OH-terminated α-cristobalite SiO2(101) bearing 4.9 single Si–OH groups per square nanometer, C atom (in C6H18ClGaSbSi2; bonded to 3 H and Si; one of 6 alike) of the adsorbed product of the step O-GaCl2* + Sb(SiMe3)3 → O-GaCl(Sb(SiMe3)2)* + SiMe3Cl (earlier: GaCl3 monomer binds at O-H and loses Cl as HCl), at a coverage of 0.61/nm²; r2SCAN on r2SCAN+rVV10 geometries (remark: the product may have lower forms; less sure, as electrons probably drifted into a level that the hole pulls down); QTAIM charge of C in the presence of the core hole, including the hole's charge -1.38 e; increase in the adsorbate's Bader electron population with the core hole (an overestimate of the charge transfer) 0.08
one S atom on free-standing monolayer 1H-WS2 with two S vacancies, one in each face and as close as they can be; HSE06-D3(BJ) on r2SCAN+rVV10 geometries (remark: barely checked against measurements); adsorption energy at the most favorable site (isolated-atom reference, positive if exothermic) 6.38 eV; relative stability vs an adatom on the pristine sheet at the deepest site (negative = more stable) -4.45 eV
hexagonal SiC (P63mc, No. 186), B_i at the Si-terminated core of the 90° Shockley partial of a basal-plane dislocation, 4H polytype, Burgers vector 1/3⟨1-100⟩, line along ⟨11-20⟩, glide plane (0001), core structure: glide set, with the double-period reconstruction, one defect per 12.3 Å of line; HSE06 on r2SCAN geometries (remark: the same calculation in r2SCAN missed its lab check in Si; the clean core has a lower form, which was corrected for; the core shifts or is rebuilt, so it depends on the defects' spacing); Eb to the dislocation (q = +1, Eb > 0 attractive) 3.12 eV; Eb to the dislocation (q = -1, Eb > 0 attractive) 4.02 eV
aqueous cleavage of the Si-O bond of Si-OH at a corner of the cube Si8O12, whose other corners bear H (a cluster model of SiO2) by F⁻, 3 extra explicit H2O, [etchant] = 1 M, associative pathway; ωB97M-V/SMD//B3LYP-D4 (remark: this method missed its lab check; the change with temperature is unreliable); Δ‡G at 80 °C (greatest increase from the reactants or any preceding local minimum) 121.8 kJ mol⁻¹; log10 of the pseudo-first-order Eyring rate constant per bond in s⁻¹ at 80 °C and 1 mol/L etchant -5.2